Computed values

With HSE06 on r2SCAN+rVV10 geometries, we obtain for wurtzite AlN alloyed with Lu at 33.3% of the cation sites ((0001) film, +1% biaxial strain, Al₃₂Lu₁₆N₄₈ SQS cell, homogeneous polarization switching via the h-BN-like structure) (remark: not checked against measurements) a polarization reversal barrier of 272.5 meV per formula unit.
With r2SCAN+rVV10, we obtain for a substrate-free Hf₀.₅Zr₀.₅O₂ film with a thickness of 5 cation layers, cut parallel to the (110) plane of the polar Pca21 crystal (c-axis polarization, alternating hafnium and zirconium planes, uncovered surfaces) (remark: not checked against measurements; the k-mesh can miss a band edge) an E_vac − E_CBM(bulk) at the surface with the higher vacuum level of 1.84 eV and an electron affinity from the bulk CBM at the surface with the lower vacuum level of 1.58 eV.
Calculations on a surface O atom (bonded to Si, and to Si of the adsorbate; 0.1 Å above the adsorbate-free surface's top heavy atom) beside the adsorbed product of the step O-SiMe2(NMe2)* → O-SiHMe2* + MeN=CH2 (earlier: SiMe2(NMe2)2 binds at O-H and loses NMe2 as HNMe2) on α-cristobalite SiO₂(101) with 4.9 Q³ silanols/nm² (surface concentration Γ = 0.61 nm⁻²) with r2SCAN+rVV10 (remark: the product may have lower forms) yield a length of the O–Si bond of 1.60 angstrom and an O(surface)-Si(adsorbate) bond distance of 1.64 angstrom.
Calculations on the AlBr/W(110) adsorption system with optB88-vdW//rev-vdW-DF2 (remark: the same calculation in rev-vdW-DF2 missed its lab check) yield an adsorption energy ΔE_ads (exothermic negative) of -2.78 eV and a formation energy referenced to solid Al and gas-phase HBr and H₂ of -2.59 eV.
With r2SCAN meta-GGA, we obtain for B_Al-Mg_Al in 2H-AlN (ground-state structure at each charge state q) (remark: not checked against measurements) a trace of the relaxation volume tensor for q = -1, E_F at the VBM of -5.2 Å^3, a relaxation volume at charge -1, Fermi level at the bottom of the conduction band of -11.9 Å^3, a strain derivative of the defect formation energy, dE_f/dε, for biaxial tension in the (001) plane, q = -1, E_F at the VBM of -21 meV/%, a lowest slope of formation energy vs. tensile strain among defect orientations, uniaxial stress along [100], charge -1, Fermi level at the valence band maximum of -21 meV/% and a max. dE_f/dε over orientations (uniaxial stress ∥ [100], tensile ε > 0, q = -1, E_F = E_VBM) of 4 meV/%.
With r2SCAN meta-GGA, we obtain for a Ga atom (bonded to 4 O; 3.53 Å from the defect) at an O vacancy holding one H (charge +1; as H on metal; the missing O was bonded to 2 In, 1 Ga and 1 Zn; nearest metals Zn at 1.8 Å, In at 2.0 Å, In at 2.1 Å, Ga at 2.8 Å and Ga at 3.5 Å) in amorphous 3:1:2 indium-gallium-zinc oxide (remark: not checked against measurements; a learned potential made the glass; without the cell's charged background, about 0.2 eV higher per unit of positive charge; with the core hole its sign may differ) a Ga 1s binding energy shift in the initial-state approximation, relative to the Ga mean in the pristine film of -0.18 eV and a Ga 1s binding energy shift in the initial-state approximation, relative to the same atom without the defect of 0.01 eV.
With GGA-PBEsol, we obtain for tetragonal AlPt₃ [P4/mbm, No. 127] (DFT-r2SCAN optimised crystal structure) an average Fermi velocity of 3.99 ×10⁵ m/s.
Calculations on a Zn atom (bonded to 4 O at 1.88 to 2.02 Å) in amorphous InGaZnO₄ with a low mass density of 5.24 g cm⁻³ (defect-free, melt-quenched sample 1) with r2SCAN meta-GGA (remark: such values missed their lab check; a learned potential made the glass) yield a nuclear quadrupole coupling constant C_Q of ⁶⁷Zn of -18.9 MHz and an asymmetry parameter of the nuclear quadrupole interaction of 0.13.